Computed values

r2SCAN+D3(BJ) gives ordered Sn0.5Ge0.5O2(110) surface (space group I41md) (9.2 Å film) a calculated VBM–CBM gap of 2.45 eV.
DD-r2SCANH predicts that Ba2Ca2Ag4TeS3F4 (space group I4mm) has a calculated VBM–CBM gap of 2.49 eV.
HISS predicts that Zr8Au (space group I4/mmm) has a calculated VBM–CBM gap of 0.00 eV.
HSEsol gives ordered SrSe0.8Te0.2 (space group I4/m) a calculated VBM–CBM gap of 2.82 eV.
HSE06 gives Au2Ag2AsF(010) surface (space group Fdd2) (7.1 Å film) a calculated VBM–CBM gap of 0.79 eV.
PBEsol gives CdHfO3 (space group R-3) a calculated VBM–CBM gap of 2.95 eV.
HSE12+SOC gives PtLa2N2(110) surface (space group I4/mmm) (10.5 Å film) a calculated VBM–CBM gap of 0.50 eV.
r2SCAN predicts that MoCu2O5 (space group C2/m) (remark: doubtful) has a calculated VBM–CBM gap of 0.54 eV.
HISS+SOC predicts that the (100) surface of Li2SrSnSe4 (space group I-42m) (10.5 Å film) has a calculated VBM–CBM gap of 3.22 eV.
HSEsol predicts that Cr2Mg2O7(110) surface (space group C2/m) (14.8 Å film) (remark: doubtful: the cells may be in different spin or electronic states, so their differences needn't come from the stated change) has a calculated VBM–CBM gap of 1.56 eV.
HSE06 gives the (110) surface of Ta2Mo (space group I4/mmm) (11.3 Å film) a calculated VBM–CBM gap of 0.00 eV.
r2SCAN+SOC predicts that ordered Sn0.25Ge0.75(001) surface (space group Cmcm) (8.3 Å film, hydrogen-capped) has a calculated VBM–CBM gap of 1.07 eV.